DFT results

LDA+SOC gives Ca3At2I4 [P-1] (remark: doubtful: it includes the strain energy of another functional's geometry) a mixing energy relative to CaAt2 and CaI2 in the P-3m1 structure of 2.006 meV atom⁻¹.